{"formula": "monoclinic Ca2AuN", "sg": "P21/m", "case": "neutral O in an interstitial position (O_i), vs. pure elements, 32 atoms/cell", "xc": "DFT (PBEsol)", "remark": "doubtful", "formation energy [eV]": -2.76}
{"formula": "monoclinic InGa2AlO6", "sg": "Cm", "case": "neutral O monovacancy (V_O) (next to 2 Al), vs. pure elements, 30 atoms/cell", "xc": "DFT (PBE)", "formation energy [eV]": 5.32}
{"formula": "orthorhombic SbSeI", "sg": "Pnma", "case": "neutral I-on-Se antisite defect (I_Se), vs. pure elements, 24 atoms/cell", "xc": "PET-OMat-S+D3(BJ) (machine-learned potential)", "formation energy [eV]": 0.35}
{"formula": "trigonal TiSiC2", "sg": "P3m1", "case": "neutral C-on-Si antisite defect (C_Si) (site 2 of 2), vs. pure elements, 32 atoms/cell", "xc": "DFT (PBE)", "formation energy [eV]": 4.49}
{"formula": "alpha-NaAlO2", "case": "neutral Al monovacancy (V_Al), (0001) biaxial strain ε = +1.2% (indexed on the ordered crystal's axes), 28 atoms per cell, elemental reference states", "xc": "MACE-MPA-0 (machine-learned potential)", "formation energy [eV]": 11.28}
{"formula": "Ta3Nb2VN6", "sg": "P3", "case": "neutral Nb vacancy (3-fold site), 36-atom cell, from the pure elements", "xc": "DFT (PBEsol)", "remark": "doubtful: it includes the strain energy of another functional's geometry", "formation energy [eV]": 5.21}
{"formula": "NaAlSi2O6 jadeite", "case": "neutral Al monovacancy (V_Al), vs. pure elements, 40 atoms/cell", "xc": "DFT (PBEsol)", "formation energy [eV]": 13.44}
{"formula": "monoclinic TaWMoS6", "sg": "Cm", "case": "neutral S monovacancy (V_S) (site 3 of 6), vs. pure elements, 27 atoms/cell", "xc": "optB88-vdW", "remark": "doubtful: it includes the strain energy of another functional's geometry", "formation energy [eV]": 3.28}
{"formula": "Sb2Se3", "sg": "Pnma", "case": "neutral Se vacancy (3-fold site), 40-atom cell, Se-rich", "xc": "PBE+D3(BJ)", "formation energy [eV]": 1.68}
{"formula": "MnB2", "sg": "P6/mmm", "case": "neutral H interstitial, 24-atom cell, B-rich", "xc": "DFT (PBEsol)", "formation energy [eV]": 1.99}
{"formula": "monoclinic Be5ZnO6", "sg": "Cm", "case": "neutral O monovacancy (V_O) (site 1 of 6), vs. pure elements, 36 atoms/cell", "xc": "PBEsol+D3", "remark": "doubtful: it includes the strain energy of another functional's geometry", "formation energy [eV]": 7.91}
{"formula": "Zn2SSe", "sg": "P3m1", "case": "neutral S vacancy, 36-atom cell, from the pure elements", "xc": "r2SCAN+D3(BJ)", "formation energy [eV]": 4.37}